formula & space group & system & theory & remark & work function φ [eV] & measured \\
\hline
Zn2Al3 & - & (010) film, t_film ≈ 14 Å, surface ∥ parent {110}_cubic & GGA-PBEsol & - & 4.05 & - \\
Fe4Co & R-3m & (10-11) surface, 6.2 Å film & GGA-PBE & doubtful & 4.41 & - \\
PtTe & - & (10-10) film, about 7 Å thick, with Se for the outermost Te & SCAN & - & 5.33 & - \\
ordered Sn0.5Ge0.5 & P-6m2 & (0001) slab, 7.0 Å film with H-terminated surfaces & WC & - & 4.42 & - \\
LaSb2 (lanthanum diantimonide) & Cmce & (110) slab, 4.5 Å thick film & GGA-PBE & - & 4.21 & - \\
Ag & Fm-3m & (111) surface, 16.4 Å film & PBE+D3 & - & 4.43 & work function = 4.5 eV (single crystal, (111) face, 298 K, UPS secondary electron cutoff) \\
MnP-type WP & Pnma & (001) surface, 6.2 Å film & GGA-PBEsol & - & 4.93 & - \\
ordered Si0.5Sn0.5 & P63/mmc & (11-20) slab, 5.7 Å thick film & GGA-PBEsol & - & 4.47 & - \\
Hf4C3N & R-3m & (11-20) slab, 4.9 Å thick film & r²SCAN & - & 3.50 & - \\
ordered W0.5Mo0.5 & Cmmm & (100) slab, 7.9 Å thick film & vdW-DF-cx & - & 3.53 & - \\
Nb3CN2 & P-6m2 & (11-20) slab, 4.5 Å thick film & GGA-PBE & - & 3.85 & - \\
TiS (titanium monosulfide) & P-6m2 & (11-20) slab, 8.0 Å thick film & LDA & - & 3.91 & - \\